Calculated properties

ordered HgS₀.₂₅Se₀.₂₅Te₀.₅ in R-3m, rhombohedral, external pressure of 1.5 GPa by DFT (LDA) → density of states within about 0.2 eV of the Fermi energy 0.500 states/eV per atom
Sc₃Si in Pm-3m, cubic, at the lattice parameters of Sc₃Ga by DFT (LDA) → density of states within about 0.2 eV of the Fermi energy 1.524 states/eV per atom, Fermi velocity averaged over the Fermi surface 2.278 10⁵ m/s
FeRhSi₂ in P4/mmm, tetragonal, at the lattice parameters of FeCoSi₂ by mBEEF → density of states within about 0.2 eV of the Fermi energy 0.341 states/eV per atom, Fermi velocity averaged over the Fermi surface 4.664 10⁵ m/s, spin polarization around the Fermi energy 79.86 %, largest on-site spin moment 0.992 μB
LaScAl2 in Fm-3m, on the lattice of LaScZn2 by vdW-DF3-opt1 → density of states within about 0.2 eV of the Fermi energy 0.394 states/eV per atom, Fermi velocity averaged over the Fermi surface 4.301 10⁵ m/s
AgLaPt in P4/nmm, tetragonal by MS-PBEl → density of states within about 0.2 eV of the Fermi energy 0.444 states/eV per atom
W3Ru in Fm-3m by DFT-PBEsol → density of states within about 0.2 eV of the Fermi energy 1.055 states/eV per atom, Fermi velocity averaged over the Fermi surface 4.054 10⁵ m/s, Hill-averaged shear modulus GH 110.8 GPa, Young's modulus (Voigt–Reuss–Hill average) 298.1 GPa, single-crystal elastic constant C11 424.0 GPa, single-crystal elastic constant C12 270.7 GPa
MgTiZn in P4/nmm by HISS+SOC → density of states within about 0.2 eV of the Fermi energy 0.427 states/eV per atom
CdWN2 in P63mc, on the lattice of ZnWN2 by DFT-PBEsol → density of states within about 0.2 eV of the Fermi energy 0.066 states/eV per atom
Ta₄C in I4₁/amd, tetragonal, at the lattice parameters of V₄C by DFT-HSE06 → density of states within about 0.2 eV of the Fermi energy 0.373 states/eV per atom
TiNiCuAl in F-43m, cubic, (001) plane strained biaxially by -1% by DFT (LDA) → density of states within about 0.2 eV of the Fermi energy 0.515 states/eV per atom, Fermi velocity averaged over the Fermi surface 3.115 10⁵ m/s
AlLa₂ in P4/mmm, tetragonal by DFT-PBEsol → density of states within about 0.2 eV of the Fermi energy 1.012 states/eV per atom, isotropically averaged Drude plasma energy 3.438 eV, ωp (basal plane) 3.685 eV, intraband plasma energy for polarisation parallel to the c axis 2.882 eV, bulk resistivity × MFP, directional mean 16.38 10⁻¹⁶ Ω m², bulk resistivity × MFP, basal plane 13.95 10⁻¹⁶ Ω m²
CaLa₂Zn₃ in P4/mmm, tetragonal by DFT (LDA) → density of states within about 0.2 eV of the Fermi energy 0.767 states/eV per atom
La4CuIn3 in Pmm2 by r²SCAN+D3(BJ) → density of states within about 0.2 eV of the Fermi energy 0.819 states/eV per atom
ZrCuIn in F-43m by DFT (LDA) → density of states within about 0.2 eV of the Fermi energy 0.129 states/eV per atom, Hill-averaged shear modulus GH 64.30 GPa, Young's modulus (Voigt–Reuss–Hill average) 164.1 GPa, single-crystal elastic constant C11 222.6 GPa, single-crystal elastic constant C12 71.76 GPa, single-crystal elastic constant C44 57.80 GPa
Pb₇Sn₃ in C2/m, monoclinic, (001) plane strained biaxially by +2% by DFT (LDA) → density of states within about 0.2 eV of the Fermi energy 0.493 states/eV per atom, mean biaxial stress (tension positive) 1.540 GPa
WAl in P4/mmm, on the lattice of TiAl by HSEsol → density of states within about 0.2 eV of the Fermi energy 0.584 states/eV per atom, Fermi velocity averaged over the Fermi surface 7.271 10⁵ m/s